Calculated properties

Within r²SCAN+rVV10, Ti2Co2SiGe (Pmc21) (Pmc21 order with 67% unlike pairs) (remark: doubtful: it includes the strain energy of another functional's geometry) is found to have an energy relative to the Pmc21 order with 25% unlike pairs of -0.745 meV/atom.